Mg2MnCu3Sb2As in Imm2, double counting: fixed, bands: r2scan, kelvin: 600 | r²SCAN+DMFT at 600 K with a fixed double counting (remark: sensitive to the assumed scattering) | DMFT power factor in the paramagnetic state at 600 K 13.5 μW/(cm K²)
Gd₃O₃N in P3̄1m, #162 | r2SCAN | crystallographic density Dx 8.01 g/cc | energy above the convex hull of competing phases 216 meV per atom | cohesive energy 6.58 eV/atom
ordered Cd₀.₅Zn₀.₅Cl₂ in P4̄2m, #111 | HSE06+D3 | calculated minimum direct band gap 4.86 eV | crystallographic density Dx 3.38 g/cc | energy above the convex hull of competing phases 44 meV per atom
BeCs₂GeTe₄ in C2/c, #15 | HSE06 | calculated minimum direct band gap 1.03 eV | calculated E_gap with SO coupling 0.93 eV
SnC₂NH₈I₃ in Pm, #6 | optB86b-vdW | net magnetic moment μ 0.00 μ_B/atom
Zn₃Ge₂Te₅ in R3m, #160 | r²SCAN+rVV10 | crystallographic density Dx 5.82 g/cc | energy above the convex hull of competing phases 36 meV per atom | cohesive energy 2.86 eV/atom
Pb3W2O9 in C2 | r²SCANh | net magnetic moment μ 0.00 μ_B/atom
K5MnZrNbO5F6 in P-421m | PBEsol+U, of the electrons alone, at long wavelengths | index of refraction (n) 1.787 | refractive index anisotropy (Δn) 0.239
Al₃Ga₇Sr₄Ge₁₃ in P4̄3n, #218 | r2SCAN | calculated E_gap 0.00 eV
orthorhombic antiperovskite Ba₃SiO | r²SCAN+rVV10 | crystallographic density Dx 4.99 g/cc | energy above the convex hull of competing phases -32 meV per atom | cohesive energy 4.32 eV/atom
Zn2GeON2 in I-4m2 | DD-RSH-CAM with spin-orbit coupling | calculated Eg^dir − Eg (DD-RSH-CAM) 0.00 eV
GeSi₂ in R3̄, #148 | HSE06+D3 | ΔHf 0.21 eV/atom
MoTc2Si in P42/mmc, (001) surface | r2SCAN | surface formation energy 2.11 J m⁻²
In₃MgAsSe₄ in R3m, #160 | r²SCAN+rVV10 | net magnetic moment μ 0.00 μ_B/atom
ZnCu₂La₂CaSb₄ in I4̄2d, #122 | r2SCAN | K0 63 GPa
KV₃O₁₂Se₂ in Cm, #8 | r2SCAN | calculated E_gap 2.44 eV